| crystal | space group | case | theory | lattice parameter along the a axis [angstrom] | unit cell dimension c [angstrom] | average distance from the dopant site to its 6 nearest neighbors [angstrom] | volumetric strain based on volume per atom [%] |
|---|---|---|---|---|---|---|---|
| HfZr2Ti3N6 | P3m1 | O substituting for N (site 2 of 6), 16.7% O | GGA-PBE | 3.128 | 15.39 | 2.299 | 0.479 |